Calculated properties

- Hg2IO (C2/c), -0.8% axial strain in the [100] direction: PET-MAD-S 1.6+D3(BJ) (machine-learned potential) total energy per atom referenced to zero strain 0.199 meV/atom, uniaxial stress σ (positive in tension) -0.344 GPa
- TaNO (C2/m): PBEsol distance from tantalum to the closest atom in its first coordination shell 1.903 Å, largest Ta–ligand distance in the first coordination shell 2.320 Å